At the PET-OMat-S (machine-learned potential) level, Ti3Cu2Al [P4/mmm] shows a lowest optical phonon frequency at Γ (imaginary shown as negative) of 107.6 cm^-1.
At the PBEsol level, CsAuZnSe2 [Cmme] (+1.12% shear, axes [001] and [100]) shows a lowest optical phonon frequency at Γ (imaginary shown as negative) of 38.32 cm^-1, a mean electronic dielectric constant ε_∞ of 6.288 and an orientationally averaged refractive index in the long-wavelength limit of 2.508.
At the PBEsol level, Al2PSbO8 [Cmmm] shows a lowest optical phonon frequency at Γ (imaginary shown as negative) of 166.6 cm^-1, a mean electronic dielectric constant ε_∞ of 3.837 and an orientationally averaged refractive index in the long-wavelength limit of 1.959.
According to PBEsol, HfRhCuAl [F-43m] has a lowest optical phonon frequency at Γ (imaginary shown as negative) of 109.8 cm^-1, an e-ph coupling constant of 0.731 and an electron mean free path λ (300 K) of 2.553 nm.
According to HSE06, Rh2GaB2 [I4/mmm] has a lowest optical phonon frequency at Γ (imaginary shown as negative) of 172.2 cm^-1.
At the PBEsol level, L12 Pt3In (+3.6% [001] uniaxial strain) shows a lowest optical phonon frequency at Γ (imaginary shown as negative) of 93.13 cm^-1.
At the MACE-MPA-0 (machine-learned potential) level, La6LuScO2 [Fm-3m] (-1% biaxial strain parallel to (001)) shows a lowest optical phonon frequency at Γ (imaginary shown as negative) of -31.80 cm^-1.
According to PBEsol, Zr2MoAu [Fm-3m] has a lowest optical phonon frequency at Γ (imaginary shown as negative) of 127.3 cm^-1.
According to sX-LDA, gold monocyanide [P6mm] has a lowest optical phonon frequency at Γ (imaginary shown as negative) of 221.9 cm^-1.
At the HSE06 level, SrPb2SnO [P4/mmm] shows a lowest optical phonon frequency at Γ (imaginary shown as negative) of -126.6 cm^-1.
According to PBEsol, MnNi4Ga3 [R-3m] has a lowest optical phonon frequency at Γ (imaginary shown as negative) of 81.63 cm^-1.
According to PBEsol, Zn6S2Te3Se [Cm] has a lowest optical phonon frequency at Γ (imaginary shown as negative) of 38.53 cm^-1.
At the HSE06 level, LaSeO3Cl [P2_1/m] shows a lowest optical phonon frequency at Γ (imaginary shown as negative) of 38.80 cm^-1.
According to PET-MAD-S 1.6+D3(BJ) (machine-learned potential), Bi2STeCl2 [P3m1] (-1% uniaxial strain along [0001]) has a lowest optical phonon frequency at Γ (imaginary shown as negative) of 21.94 cm^-1.
According to r2SCAN, MgSc2Pd3 [P4/mmm] (P = 2.5 GPa) has a lowest optical phonon frequency at Γ (imaginary shown as negative) of 85.47 cm^-1.
At the rVV10 level, AlBiCl6 [P312] shows a lowest optical phonon frequency at Γ (imaginary shown as negative) of 11.77 cm^-1.
At the r²SCAN+rVV10 level, r-BN [R3m] (+2% biaxial strain in the (0001) plane, other dimensions held) shows a lowest optical phonon frequency at Γ (imaginary shown as negative) of 767.0 cm^-1.
At the r2SCAN level, K3ScNb2O8 [P-3m1] (constrained to the K3LuNb2O8 lattice) shows a lowest optical phonon frequency at Γ (imaginary shown as negative) of 16.90 cm^-1, a mean electronic dielectric constant ε_∞ of 3.165, an orientationally averaged refractive index in the long-wavelength limit of 1.779 and an optical birefringence (extraordinary minus ordinary) of 0.004.
According to r2SCAN, La3CoSn [Pm-3m] (-0.8% biaxial strain parallel to (111)) has a lowest optical phonon frequency at Γ (imaginary shown as negative) of 60.58 cm^-1.
According to PET-OMAD-S (machine-learned potential), Zn2GeSiBiSb3 [P1] has a lowest optical phonon frequency at Γ (imaginary shown as negative) of 43.84 cm^-1.
According to PBEsol, K3H2F [I4/mmm] has a lowest optical phonon frequency at Γ (imaginary shown as negative) of 79.00 cm^-1.
According to HSE06, C15 TaCr2 (+0.75% biaxial strain parallel to (111)) has a lowest optical phonon frequency at Γ (imaginary shown as negative) of 152.5 cm^-1.
At the PET-OMAD-S (machine-learned potential) level, half-Heusler TiIrSb shows a lowest optical phonon frequency at Γ (imaginary shown as negative) of 181.1 cm^-1.
At the SOGGA level, WMoPt2 [P4/mmm] shows a lowest optical phonon frequency at Γ (imaginary shown as negative) of 97.23 cm^-1.